DFT results

compound; case; theory; remark; result
amorphous gallium-zinc oxide (1:5 Ga:Zn); Zn atom (bonded to 4 O at 1.94 to 2.08 Å), quenched, defect-free, sample ID 3; LAK on r²SCAN geometries; "such values missed their lab check; a learned potential made the glass"; ⁶⁷Zn quadrupole coupling constant (C_Q) -19.8 MHz
amorphous indium-zinc oxide (1:5 In:Zn); "Zn atom (bonded to 4 O; 2.91 Å from the defect) at interstitial H (charge -1; as H on metal; nearest metals In at 1.8 Å, Zn at 2.7 Å, In at 2.8 Å, Zn at 2.9 Å and Zn at 2.9 Å)"; LAK on r²SCAN geometries; "such values missed their lab check; a learned potential made the glass; usually not the lowest form at this charge; includes a lasting rearrangement of the glass"; ⁶⁷Zn quadrupole coupling constant (C_Q) 7.4 MHz
amorphous Ga-Zn oxide (Ga:Zn = 5:1); Zn atom (bonded to 4 O at 1.92 to 2.30 Å), defect-free, quenched sample 5; LAK on r²SCAN geometries; "such values missed their lab check; a learned potential made the glass; the sign means little, as η is near 1"; ⁶⁷Zn quadrupole coupling constant (C_Q) 26.4 MHz
amorphous indium-zinc oxide (1:2 In:Zn); "Zn atom (with a share of the trapped electrons; neighbours O at 1.95, 2.01 and 2.05 Å; nearest metal In at 2.56 Å; 4.64 Å from the defect) at interstitial H (charge -1; as a hydroxyl; nearest metals Zn at 2.5 Å, Zn at 2.7 Å, In at 2.8 Å, Zn at 2.8 Å and In at 3.1 Å)"; LAK on r²SCAN geometries; "such values missed their lab check; a learned potential made the glass; it may ionize in a larger cell; metals trap two of the electrons, and in HSE06 such forms are almost never as stable as charge +1; includes a lasting rearrangement of the glass"; "⁶⁷Zn quadrupole coupling constant (C_Q) -20.5 MHz; η (EFG) 0.51"
a-InGaZnO4 model prepared by cooling at 3 K/ps; "Zn atom (neighbours O at 2.02, 2.06, 2.07 and 2.12 Å; H at 1.72 Å; nearest metal Zn at 2.82 Å; 1.72 Å from the defect) at an O vacancy with one H 4.4 Å away (charge +1; as H on metal; the missing O was bonded to 2 Ga and 1 Zn; the metals nearest to the vacant site are Ga at 1.8 Å, Ga at 2.0 Å, Zn at 2.7 Å, Zn at 2.9 Å and Zn at 3.2 Å)"; LAK on r²SCAN geometries; "such values missed their lab check; a learned potential made the glass"; "⁶⁷Zn quadrupole coupling constant (C_Q) 17.9 MHz; η (EFG) 0.25"
amorphous indium-zinc oxide (1:1 In:Zn); Zn atom (bonded to 4 O at 1.90 to 2.03 Å) (the higher in coupling of 2 such), quenched, defect-free, sample ID 5; r²SCAN with semicore states; "such values missed their lab check; a learned potential made the glass"; ⁶⁷Zn quadrupole coupling constant (C_Q) 24.7 MHz
a-In–Ga–Zn–O with cation ratio In:Ga:Zn = 2:1:3; "Zn atom (bonded to 4 O; 2.48 Å from the defect) at an O vacancy holding two H (charge +2; as one H on metal and a hydroxyl; the missing O was bonded to 3 In and 1 Zn; nearest metals In at 2.0 Å, Zn at 2.3 Å, In at 2.4 Å, In at 2.8 Å and Zn at 2.8 Å)"; LAK on r²SCAN geometries; "such values missed their lab check; a learned potential made the glass"; ⁶⁷Zn quadrupole coupling constant (C_Q) 17.9 MHz
amorphous indium-zinc oxide (2:1 In:Zn); "Zn atom (bonded to 4 O; 3.74 Å from the defect) at an O vacancy holding two H (charge 0; as two H on metals; the missing O was bonded to 1 In and 2 Zn; nearest metals Zn at 2.0 Å, In at 2.1 Å, Zn at 2.3 Å, In at 3.4 Å and In at 3.4 Å)"; r2SCAN meta-GGA; "such values missed their lab check; a learned potential made the glass"; "⁶⁷Zn quadrupole coupling constant (C_Q) 13.8 MHz; η (EFG) 0.89"
amorphous indium-zinc oxide (1:3 In:Zn); "Zn atom (bonded to 4 O; 3.76 Å from the defect) at interstitial H (charge +1; as a hydroxyl; nearest metals Zn at 2.2 Å, Zn at 2.3 Å, Zn at 2.5 Å, Zn at 2.7 Å and Zn at 2.7 Å)"; LAK on r²SCAN geometries; "such values missed their lab check; a learned potential made the glass"; ⁶⁷Zn quadrupole coupling constant (C_Q) 18.5 MHz
a-In–Ga–Zn–O with cation ratio In:Ga:Zn = 4:2:3; "Zn atom (bonded to 4 O; to 5 O without the defect; 2.10 Å from the defect) at an O vacancy (charge 0; the missing O was bonded to 1 In, 1 Ga and 2 Zn; nearest metals Ga at 1.5 Å, Zn at 1.7 Å, Zn at 2.1 Å, In at 2.4 Å and Zn at 3.4 Å)"; HSE06 on r²SCAN geometries; "such values missed their lab check; a learned potential made the glass"; ⁶⁷Zn quadrupole coupling constant (C_Q) -21.6 MHz
a-In–Ga–Zn–O with cation ratio In:Ga:Zn = 1:4:1; "Zn atom (bonded to 4 O; 2.93 Å from the defect) at an O vacancy holding two H (charge +2; as one H on metal and a hydroxyl; the missing O was bonded to 1 In, 1 Ga and 1 Zn; nearest metals Ga at 2.1 Å, Zn at 2.2 Å, In at 2.7 Å, Ga at 2.8 Å and Zn at 3.1 Å)"; LAK on r²SCAN geometries; "such values missed their lab check; a learned potential made the glass"; ⁶⁷Zn quadrupole coupling constant (C_Q) 18.9 MHz
amorphous gallium-zinc oxide (1:2 Ga:Zn); "Zn atom (bonded to 4 O; 2.77 Å from the defect) at an O vacancy holding one H (charge -1; as H on metal; the missing O was bonded to 1 Ga and 3 Zn; nearest metals Zn at 1.7 Å, Ga at 1.9 Å, Zn at 1.9 Å, Zn at 2.0 Å and Zn at 3.5 Å)"; LAK on r²SCAN geometries; "such values missed their lab check; a learned potential made the glass; it may ionize in a larger cell; metals trap two of the electrons, and in HSE06 such forms are almost never as stable as charge +1"; ⁶⁷Zn quadrupole coupling constant (C_Q) 13.9 MHz
a-In–Ga–Zn–O with cation ratio In:Ga:Zn = 1:1:2; "Zn atom (bonded to 4 O; 3.30 Å from the defect) at an O vacancy (charge 0; the missing O was bonded to 1 Ga and 2 Zn; nearest metals Zn at 1.6 Å, Ga at 1.6 Å, Zn at 2.1 Å, Zn at 3.3 Å and Ga at 3.3 Å)"; r2SCAN meta-GGA; "such values missed their lab check; a learned potential made the glass; includes a lasting rearrangement of the glass"; "⁶⁷Zn quadrupole coupling constant (C_Q) 21.2 MHz; η (EFG) 0.17"
a-In–Ga–Zn–O with cation ratio In:Ga:Zn = 3:1:2; "Zn atom (neighbours O at 1.91, 1.91 and 2.01 Å; H at 1.70 Å; nearest metal In at 2.97 Å; 1.7 Å from the defect) at interstitial H (charge -1; as H on metal; nearest metals Zn at 1.7 Å, In at 1.9 Å, In at 2.2 Å, In at 2.8 Å and In at 3.2 Å)"; LAK on r²SCAN geometries; "such values missed their lab check; a learned potential made the glass; usually not the lowest form at this charge"; "⁶⁷Zn quadrupole coupling constant (C_Q) 24.5 MHz; η (EFG) 0.63"
amorphous gallium-zinc oxide (1:1 Ga:Zn); Zn atom (bonded to 4 O at 1.92 to 2.13 Å), quenched, defect-free, sample ID 5; r²SCAN with semicore states; "such values missed their lab check; a learned potential made the glass; the sign means little, as η is near 1"; ⁶⁷Zn quadrupole coupling constant (C_Q) -13.9 MHz
amorphous In-Ga-Zn oxide (In:Ga:Zn = 5:1:3); "Zn atom (bonded to 4 O; 2.86 Å from the defect) at an O vacancy holding one H (charge +1; as H on metal; the missing O was bonded to 2 In and 2 Zn; nearest metals Zn at 1.8 Å, In at 2.2 Å, In at 2.2 Å, Zn at 2.9 Å and Zn at 3.5 Å)"; LAK on r²SCAN geometries; "such values missed their lab check; a learned potential made the glass"; ⁶⁷Zn quadrupole coupling constant (C_Q) 21.5 MHz
a-In–Ga–Zn–O with cation ratio In:Ga:Zn = 1:3:6; "Zn atom (bonded to 4 O; to 5 O without the defect; 2.58 Å from the defect) at an O vacancy holding one H (charge +1; as H on metal; the missing O was bonded to 1 Ga and 3 Zn; nearest metals Ga at 1.7 Å, Zn at 2.0 Å, Zn at 2.1 Å, Zn at 2.6 Å and Zn at 3.4 Å)"; LAK on r²SCAN geometries; "such values missed their lab check; a learned potential made the glass"; ⁶⁷Zn quadrupole coupling constant (C_Q) 13.9 MHz
a-In–Ga–Zn–O with cation ratio In:Ga:Zn = 2:3:1; "Zn atom (bonded to 4 O; 3.12 Å from the defect) at interstitial H (charge -1; as a hydroxyl; nearest metals In at 2.3 Å, Ga at 2.5 Å, Ga at 2.6 Å, Ga at 2.7 Å and Zn at 3.0 Å)"; HSE06 on r²SCAN geometries; "such values missed their lab check; a learned potential made the glass; metals trap two of the electrons, and in HSE06 such forms are almost never as stable as charge +1; includes a lasting rearrangement of the glass"; ⁶⁷Zn quadrupole coupling constant (C_Q) -25.4 MHz
a-In–Ga–Zn–O with cation ratio In:Ga:Zn = 1:1:4; "Zn atom (with a share of the trapped electrons; neighbours O at 1.94, 1.96 and 2.13 Å; nearest metal Zn at 2.53 Å; 1.61 Å from the defect) at an O vacancy (charge 0; the missing O was bonded to 1 In and 2 Zn; nearest metals Zn at 1.6 Å, Zn at 1.7 Å, In at 1.8 Å, Zn at 2.8 Å and In at 3.0 Å)"; HSE06 on r²SCAN geometries; "such values missed their lab check; a learned potential made the glass"; "⁶⁷Zn quadrupole coupling constant (C_Q) 14.9 MHz; η (EFG) 0.44"
a-In–Ga–Zn–O with cation ratio In:Ga:Zn = 3:1:1; "Zn atom (bonded to 4 O; 3.88 Å from the defect) at an O vacancy (charge 0; the missing O was bonded to 2 In and 1 Ga; nearest metals In at 1.6 Å, Ga at 1.7 Å, In at 2.2 Å, In at 3.1 Å and Zn at 3.5 Å)"; HSE06 on r²SCAN geometries; "such values missed their lab check; a learned potential made the glass"; ⁶⁷Zn quadrupole coupling constant (C_Q) 22.5 MHz
a-In–Ga–Zn–O with cation ratio In:Ga:Zn = 2:1:1; "Zn atom (bonded to 4 O; 3.10 Å from the defect) at an O vacancy (charge +2; the missing O was bonded to 1 In and 2 Ga; nearest metals Ga at 1.7 Å, Ga at 2.2 Å, In at 2.3 Å, Zn at 3.1 Å and In at 3.3 Å)"; LAK on r²SCAN geometries; "such values missed their lab check; a learned potential made the glass; includes a lasting rearrangement of the glass"; ⁶⁷Zn quadrupole coupling constant (C_Q) 46.5 MHz
amorphous Ga-Zn oxide (Ga:Zn = 2:1); "Zn atom (bonded to 3 O; 3.69 Å from the defect) at interstitial H (charge -1; as a hydroxyl; nearest metals Ga at 2.4 Å, Ga at 2.6 Å, Ga at 2.8 Å, Ga at 2.9 Å and Ga at 3.1 Å)"; r2SCAN meta-GGA; "such values missed their lab check; a learned potential made the glass; metals trap two of the electrons"; "⁶⁷Zn quadrupole coupling constant (C_Q) 50.4 MHz; η (EFG) 0.40"